HSEsol gives a two-dimensional (2D) nanosheet of copper sulphate (CuSO4) a CBM depth below vacuum of 5.71 eV.
rVV10 predicts that a two-dimensional (2D) nanosheet of trigonal cadmium(II) iodide (CdI2) [No. 164] (2-layer slab) has a CBM depth below vacuum of 4.26 eV.
HLE17 predicts that the (010) surface plane of orthorhombic Be2CdSe3 [No. 43] (film thickness 17.4 Å) has a CBM depth below vacuum of 3.96 eV.
GGA-PBEsol predicts that the (11-20) surface plane of rhombohedral Cd3Hg2Se5 [No. 160] (film thickness 8.6 Å) has a CBM depth below vacuum of 4.55 eV.
MVS gives the (100) surface of CsKS [P4/nmm] (12.6 Å film) a CBM depth below vacuum of 0.47 eV.
r2SCAN+D3(BJ) gives a sheet of PtTeSe4 [C2/m] (3 layers) a CBM depth below vacuum of 4.94 eV.
HSE12 gives a neutral vacancy on the Br sublattice in a sheet of scandium oxybromide (ScOBr) (24 atoms per supercell) a CBM depth below vacuum of 3.04 eV.
LDA gives the (111) surface plane of cubic dimagnesium carbide (Mg2C) [No. 225] (film thickness 9.4 Å) a CBM depth below vacuum of 1.95 eV.
HSE predicts that the (100) surface of AgZn2GaO4 [I-42m] (9.6 Å film) has a CBM depth below vacuum of 5.71 eV.
TM predicts that a neutral vacancy on the Te sublattice in a sheet of ZrTeS4 (36 atoms per supercell) has a CBM depth below vacuum of 6.37 eV.
HSE12s predicts that the (110) surface plane of orthorhombic HC2N3 [No. 36] (film thickness 3.9 Å) has a CBM depth below vacuum of 3.18 eV.
HSE predicts that the (100) surface plane of monoclinic Mg2Sn2GeO8 [No. 12] (film thickness 5.0 Å) has a CBM depth below vacuum of 3.58 eV.
vdW-DF2 gives the (11-20) surface plane of rhombohedral lead hafnate (PbHfO3) [No. 148] (film thickness 11.3 Å) a CBM depth below vacuum of 3.12 eV.
HSE gives the (11-20) surface of Lu2O2Se [P63/mmc] (3.7 Å film) a CBM depth below vacuum of 2.82 eV.
GGA-PBEsol gives the (100) surface plane of tetragonal CsRbH2Cl4 [No. 97] (film thickness 14.3 Å) a CBM depth below vacuum of 1.70 eV.
r2SCAN+rVV10 predicts that a two-dimensional (2D) nanosheet of monoclinic SnGeO3 [No. 14] (thickness 1 layer) has a CBM depth below vacuum of 3.35 eV.
r2SCAN+rVV10 predicts that the (110) surface of zinc-blende BP [F-43m] (19.2 Å film) has a CBM depth below vacuum of 5.10 eV.
HSE06+D3 gives a two-dimensional (2D) nanosheet of orthorhombic scandium oxychloride (ScOCl) [No. 59] (2-layer slab) a CBM depth below vacuum of 3.26 eV.
HSE03+SOC predicts that the (010) surface plane of monoclinic CsLiPbSe2 [No. 12] (film thickness 9.0 Å) has a CBM depth below vacuum of 1.74 eV.
optB86b-vdW predicts that a two-dimensional (2D) nanosheet of trigonal Hf2S3Se [No. 164] (thickness 1 layer) has a CBM depth below vacuum of 5.30 eV.
GGA-PBEsol predicts that a two-dimensional (2D) nanosheet of BiSb3S3Te3 has a CBM depth below vacuum of 4.62 eV.
LDA predicts that the (100) surface of CdZn2Te3 [Cmc21] (19.7 Å film) has a CBM depth below vacuum of 4.19 eV.
HSE predicts that the (10-10) surface plane of hexagonal Cd3S2Se [No. 186] (film thickness 3.6 Å) has a CBM depth below vacuum of 3.39 eV.
HISS gives the (11-20) surface plane of rhombohedral YZnAsO [No. 166] (film thickness 3.9 Å) a CBM depth below vacuum of 2.76 eV.